DFT results

1. rhombohedral WIr$_4$ [R-3m]: r2SCAN meta-GGA shear modulus 203 GPa, Young's modulus 513 GPa
2. Mg3WN4 [Pmn21]: r²SCAN+rVV10 shear modulus 61 GPa, Young's modulus 158 GPa
3. ZrZn2Sn [P4/mmm]: r2SCAN meta-GGA shear modulus 63 GPa, Young's modulus 157 GPa
4. monoclinic B$_4$C [Cm]: r2SCAN meta-GGA shear modulus 212 GPa, Young's modulus 495 GPa; vs measured: B4C (R-3m): shear modulus = 187 GPa (ceramic), Young's modulus = 441 GPa (ceramic, hot pressed)
5. monoclinic Ag$_2$CdGeTeS$_3$ [Cm]: r²SCAN+rVV10 shear modulus 15 GPa, Young's modulus 41 GPa
6. La12Y11BiO24(O2)12 [Cm]: r2SCAN meta-GGA shear modulus 56 GPa, Young's modulus 148 GPa
7. HoNiSi2 [Cmcm]: r2SCAN meta-GGA shear modulus 73 GPa, Young's modulus 186 GPa
8. anti-bixbyite Ca$_3$N$_2$: r2SCAN meta-GGA shear modulus 36 GPa, Young's modulus 93 GPa